Computed values

Task: estimate the hybrid DFT (HSE06) result for a (100) film of YHfSb (about 8 Å thick (on the ordered crystal's own axes), with Lu for the outermost Y).
Answer: theoretical band gap 0.00 eV

Q: What does DFT (r2SCAN) give for the point defect Re(Al) in CsCl-type rhodium aluminide (substituted fraction x = 1/16)?
A: The average DOS within approximately ±0.4 eV of the Fermi level is 0.403 states/eV per atom, the spin polarization around the Fermi energy is 14.76 %, the total magnetic moment per cell is 3.404 μ_B and the largest single-site spin moment (m_max) is 1.755 μ_B.

Q: What does DFT (r2SCAN) give for CuFePd3 (Cmcm)?
A: The atomic volume is 13.8 Å³/atom.

Task: estimate the hybrid DFT (HSE06) result for a (001)-oriented film of GeIrSe (about 14 Å thick, orientation given in the ordered crystal's axes, with tellurium in place of the outermost selenium).
Answer: theoretical band gap 0.00 eV

Q: What does DFT (r2SCAN) give for Pd8Te(110) (I4/mmm) (film thickness 11.7 Å)?
A: The nearest-neighbor distance averaged over all atoms is 2.725 Å, the z_max − z_min of the slab's atomic positions is 9.792 Å and the minimum nearest-neighbour distance is 2.684 Å.

Task: estimate the hybrid DFT (HSE06) result for the point defect Au(Ag) (site 2 of 2) in Ag2CuPTe4 (I-4) (substituted fraction x = 1/8) (remark: doubtful: it includes the strain energy of another functional's geometry).
Answer: substitution energy 0.35 eV

Task: estimate the HISS result for Ge2PtZr2 (P4/mbm) (remark: doubtful: the average over energy may be far from the value at the Fermi level itself, and can even change the other way).
Answer: average DOS within approximately ±0.4 eV of the Fermi level 0.326 states/eV per atom

Task: estimate the hybrid DFT (HSE06) result for Co3Pt(100) (I4/mmm) (film thickness 5.4 Å).
Answer: theoretical band gap 0.00 eV